Simulation summary

Cr3Si-type Nb3Os, neutral vacancy on the Os sublattice (V_Os), 32-atom cell, Nb-rich by PBE => formation enthalpy 3.35 eV
TaReS₂Te₂ (space group Imm2), neutral sulfur-on-rhenium antisite defect, 24-atom supercell, elemental reference states by PBEsol => formation enthalpy 2.10 eV
SrAuSi3 (space group I4mm), In substitutional on Au (In_Au), 1 in 5 by PBEsol+D3(BJ) => N(E) within ~0.4 eV of EF 0.258 states/eV per atom
Ga2TeSe (space group P3m1), sheet, 2 layers by PBE+D3(BJ) (remark: doubtful) => ionisation energy 4.84 eV
TiVGe4 (space group F222), (110)-oriented surface, 8.6 Å film by PBE => average nearest-neighbor distance 2.551 angstrom, slab thickness between the outermost nuclei 7.818 angstrom, minimum distance between any two atoms 2.517 angstrom
GaAlN2 (space group Pmn2_1), (100)-oriented surface, 4.8 Å film by HSE06@PBE => calculated lowest direct band-gap energy E_dir 2.770 eV
AuCuSn2 (space group Imm2), (010)-oriented surface, 16.0 Å film by LDA (remark: doubtful: it includes the strain energy of another functional's geometry) => surface energy per unit area 1.48 J m-2
AgSn2 (space group Fm-3m), neutral Ag vacancy, 24-atom cell by PBE => average outward breathing displacement of the defect's nearest neighbours -0.161 angstrom, maximum host-atom displacement Δr_max 0.161 angstrom
Ta (space group Im-3m), neutral H at an interstitial site (H_i), 32-atom cell by PBE => maximum host-atom displacement Δr_max 0.066 angstrom
Si2GeN4 (space group Imma) by MACE-MPA-0 (machine-learned potential) => V/N 9.0 Å3/atom
MnP-type PtSi, (100)-oriented surface, 16.8 Å film by LDA => calculated E_gap 0.00 eV [observed: bulk PtSi (B31, Pnma): band gap 0 eV (a metal, no gap)]
Bi2Br3I3 (space group Cm), freestanding sheet, 2 layers by r²SCAN+rVV10 (remark: doubtful) => ionisation energy 6.74 eV
AlIn3Sb3N (space group R3m) by r2SCAN => density 5.661 g/cc, average nearest-neighbor distance 2.344 angstrom, unit-cell parameter a 8.555 angstrom, lattice constant c 10.42 angstrom, mean nearest-neighbour (NN) separation for indium 2.297 angstrom, mean nearest-neighbour (NN) separation for aluminum 1.895 angstrom
WTaSe4, freestanding sheet by PBEsol => E_vac − EF 5.38 eV
Mo6InAs (space group Pm-3), neutral vacancy on the In sublattice (V_In), 32-atom cell, from the pure elements by PET-MAD-S 1.6 (machine-learned potential) => formation enthalpy 1.96 eV
rock-salt ZrN (space group Fm-3m), neutral vacancy on the N sublattice (V_N), 32-atom cell, Zr-rich by MACE-MPA-0 (machine-learned potential) => formation enthalpy -0.50 eV
AuCuSn8 (space group C222), (010) surface, 6.1 Å film by PBEsol (remark: doubtful) => N(E) within ~0.2 eV of EF 0.404 states/eV per atom
In5GaP6 (space group P3m1), neutral In vacancy (site 3 of 5), 36-atom cell, from the pure elements by PBEsol => formation enthalpy 4.08 eV
AlIn3Se4 (space group P1), freestanding sheet, 1 layer by LDA => electron affinity (EA) 3.93 eV
NaAgH2F4 (space group C2/m) by PBEsol => minimum distance between any two atoms 1.131 angstrom
Mg2SSe (space group P3m1), (11-20)-oriented surface, 8.3 Å film by PW91 => electron affinity (EA) 3.35 eV
Ta3CN2 (space group R32), neutral vacancy on the N sublattice (V_N), 24-atom cell, from the pure elements by r2SCAN => formation enthalpy 4.05 eV
cubic perovskite CaTiO3 by PBEsol => compression modulus 190 GPa [observed: CaTiO3 (Pnma): bulk modulus 176 GPa]
TaSiC2 (space group P3m1) by PBEsol => E_f 0.05 eV per atom